Simulation summary

We ran MS-PBEl on orthorhombic intermetallic TaRu₃ (Pmm2) and found that its mean atomic volume is 14.5 Å3/atom.